{"compound": "reaction MoOBr₂(g) → MoBr₂(g) + O(g)", "method": "CCSD(T)//ωB97X-D3(BJ)", "remark": "not checked against measurements; some of this molecule's thresholds have a large triples correction", "bond dissociation energy at 0 K [eV]": 6.78}